Calculated properties

Ag in place of one Ni atom 2.0 Å below the ferromagnetic Ni(111) surface was studied in BEEF-vdW on rescaled rev-vdW-DF2 geometries (remark: the same calculation in rev-vdW-DF2 missed its lab check on pure metals), where its energy to replace one nickel atom with silver, using solid silver and ferromagnetic solid nickel as reservoirs equals 1.24 eV and its E<sub>seg</sub> (vs. equivalent site 4.0 Å deep, negative when this site is preferred) equals 0.01 eV.

Nb in place of one Si atom 3.8 Å below the Co/Si-terminated CoSi2(110) surface was studied in BEEF-vdW on rescaled rev-vdW-DF2 geometries (remark: the same calculation in rev-vdW-DF2 missed its lab check on pure metals), where its substitutional energy of Nb at the Si site (μ_Nb and μ_Si from the pure solids) equals 0.49 eV.

Pt_Zr in a-ZrB<sub>2</sub> (mean over sites) was studied in RPBE on r2SCAN geometries (remark: not checked against measurements; a learned potential made the glass), where its E<sub>f</sub> of the substitutional defect relative to bulk Pt and bulk Zr equals 1.52 eV.

Within RPBE on rescaled rev-vdW-DF2 geometries, the Al-terminated Al<sub>3</sub>Ta(110) slab with one Rh atom substituted for Al in its uppermost atomic plane (remark: the same calculation in rev-vdW-DF2 missed its lab check on pure metals) is found to have a substitutional energy of Rh at the Al site (μ_Rh and μ_Al from the pure solids) of -0.15 eV and an E<sub>seg</sub> (vs. equivalent site 5.3 Å deep, negative when this site is preferred) of 0.10 eV.

Within RPBE on rescaled rev-vdW-DF2 geometries, Rh in place of one W atom 1.2 Å below the Si-terminated tetragonal WSi2(112) surface (remark: the same calculation in rev-vdW-DF2 missed its lab check on pure metals) is found to have a substitutional energy of Rh at the W site (μ_Rh and μ_W from the pure solids) of -0.66 eV and an E<sub>seg</sub> (vs. equivalent site 5.1 Å deep, negative when this site is preferred) of -0.70 eV.

Ir incorporated at one Ru lattice site in the surface plane of RuAl(110) with mixed Al–Ru termination was studied in r2SCAN+rVV10 on rescaled rev-vdW-DF2 geometries (remark: the same calculation in rev-vdW-DF2 missed its lab check on pure metals; the slab may have a lower magnetic state), where its substitutional energy of Ir at the Ru site (μ_Ir and μ_Ru from the pure solids) equals -0.91 eV and its E<sub>seg</sub> (vs. equivalent site 4.2 Å deep, negative when this site is preferred) equals 0.06 eV.

Within RPBE on rescaled rev-vdW-DF2 geometries, Co in place of one Ru atom 4.4 Å below the Ru(10-11) surface (remark: the same calculation in rev-vdW-DF2 missed its lab check on pure metals; a lower magnetic state may have been missed) is found to have a substitution energy relative to bulk Ru and ferromagnetic bulk Co of 0.37 eV.

the Pd_Nb defect 1.2 Å beneath the Si-terminated (10-12) surface of NbSi<sub>2</sub> was studied in BEEF-vdW on rescaled rev-vdW-DF2 geometries (remark: the same calculation in rev-vdW-DF2 missed its lab check on pure metals), where its substitutional energy of Pd at the Nb site (μ_Pd and μ_Nb from the pure solids) equals 0.56 eV and its E<sub>seg</sub> (vs. equivalent site 4.1 Å deep, negative when this site is preferred) equals -1.29 eV.

a single substitutional Ir impurity in the surface plane of Rh(111) was studied in RPBE on rescaled rev-vdW-DF2 geometries (remark: the same calculation in rev-vdW-DF2 missed its lab check on pure metals), where its substitutional energy of Ir at the Rh site (μ_Ir and μ_Rh from the pure solids) equals 0.05 eV and its E<sub>seg</sub> (vs. equivalent site 4.3 Å deep, negative when this site is preferred) equals 0.12 eV.

Li_Hf in a-Hf<sub>41</sub>Si<sub>11</sub>N<sub>48</sub> (mean over sites) was studied in r2SCAN (remark: not checked against measurements; a learned potential made the glass), where its E<sub>f</sub> of the substitutional defect relative to bulk Li and bulk Hf equals 1.35 eV.

Pd in place of one Si atom in the top plane of the Si-terminated TaSi2(10-12) surface was studied in rev-vdW-DF2 (remark: this method missed its lab check on pure metals), where its substitutional energy of Pd at the Si site (μ_Pd and μ_Si from the pure solids) equals 1.00 eV and its E<sub>seg</sub> (vs. equivalent site 4.2 Å deep, negative when this site is preferred) equals -0.18 eV.

Zr on Ti's site in amorphous Ti42Si8N50 (mean over sites) was studied in RPBE on r2SCAN geometries (remark: not checked against measurements; a learned potential made the glass), where its E<sub>f</sub> of the substitutional defect relative to bulk Zr and bulk Ti equals 0.10 eV.